| Formula | Case | Theory | Remark | Initial-state O 1s binding-energy shift (relative to its element's mean in the defect-free film) [eV] | Initial-state O 1s binding-energy shift (relative to the same atom without the defect) [eV] |
|---|---|---|---|---|---|
| amorphous InGaZnO4 | O atom (bonded to 1 In, 2 Ga and 1 Zn; 2.68 Å from the defect) at an O vacancy holding two H (charge 0; as two H on metals; the missing O was bonded to 2 Ga and 1 Zn; nearest metals Ga at 1.9 Å, Zn at 2.1 Å, Ga at 2.5 Å, Ga at 3.1 Å and Zn at 3.4 Å) | DFT (r2SCAN) | not checked against measurements; a learned potential made the glass; with the core hole its sign may differ | 0.53 | 0.20 |